Simulation summary

HSE06 ΔSCF on r²SCAN+rVV10 geometries run on β-Si3N4(0001) surface with 6.0 NH2 and 6.0 NH groups per nm², surface N atom (bonded to Si, and to W of the adsorbate; accepting an H bond from N; level with the adsorbate-free surface's top heavy atom) beside the adsorbed product of the step N-WF5* + NH3 → N-WF4(NH2)* + HF (earlier: WF6 binds at N-H and loses F as HF), coverage 0.67 per nm² (remark: its lab check passed, but had no case like this; the product may have lower forms) finished: core-level N 1s binding energy (from the vacuum level of the adsorbate-free surface, calibrated to one measured line) = 400.70 eV, core-level N 1s binding-energy shift (relative to the substrate's own line) = 0.27 eV
r²SCAN ΔSCF on r²SCAN+rVV10 geometries run on (101) surface of α-cristobalite SiO2 with a single-silanol density of 4.9 nm⁻², N atom (in a molecule with no bond to the surface; bonded to 2 C and Si) of intact adsorbed SiMe2(NMe2)2, coverage 0.61 per nm² (remark: its lab check passed, but had no case like this) finished: core-level N 1s binding energy (from the vacuum level of the adsorbate-free surface, calibrated to one measured line) = 403.93 eV
HSE06 ΔSCF on r²SCAN+rVV10 geometries run on clean Si(100)-p(2×2) with buckled dimers, N atom (in C2H6N; bonded to 2 C, and to Si of the surface) of reacted Sn(NMe2)4 (split into C6H18N3Sn (on Si) and C2H6N (on Si)), coverage 0.85 per nm² (remark: its lab check passed, but had no case like this; other products may be lower) finished: core-level N 1s binding energy (from the vacuum level of the adsorbate-free surface, calibrated to one measured line) = 403.50 eV
RPBE ΔSCF on r²SCAN+rVV10 geometries run on Ru(0001), with a quarter layer of O in hcp hollows (2×2), N atom (bonded to 2 C and Sn, and to Ru of the surface; one of 2 alike) of intact adsorbed Sn(NMe2)4, coverage 0.99 per nm² (remark: its lab check passed, but had no case like this; at best metastable, as a reacted form is lower; a bond of the surface opens) finished: core-level N 1s binding energy (from the Fermi level, calibrated to one measured line) = 397.41 eV
PBEsol ΔSCF on r²SCAN+rVV10 geometries run on clean (100) surface of TiN, N atom (in C3H8N; bonded to 2 C, and to Ti of the surface) of the adsorbed product of the step Hf(NEtMe)4 → Hf(NEtMe)3* + NEtMe*, coverage 0.86 per nm² (remark: its lab check passed, but had no case like this; the product may have lower forms; the hole is probably overscreened in this small cell) finished: core-level N 1s binding energy (from the Fermi level, calibrated to one measured line) = 398.04 eV, core-level N 1s binding-energy shift (relative to the substrate's own line) = 0.60 eV
RPBE ΔSCF on r²SCAN+rVV10 geometries run on clean Mo(110), N atom (bonded to 3 C, and to Mo of the surface; one of 2 alike) of intact adsorbed 1,3-dimethylimidazol-2-ylidene, coverage 0.89 per nm² (remark: its lab check passed, but had no case like this) finished: core-level N 1s binding energy (from the Fermi level, calibrated to one measured line) = 400.13 eV
HSE06 ΔSCF on r²SCAN+rVV10 geometries run on a-Al2O3 functionalized with OH at 7.2 groups/nm², N atom (bonded to H and 2 C, and to Al of the surface) of intact adsorbed HNMe2, coverage 0.90 per nm² (remark: one small patch, and a learned potential made the glass; the surface is metastable, as it has a lower form) finished: core-level N 1s binding energy (from the vacuum level of the adsorbate-free surface, calibrated to one measured line) = 405.97 eV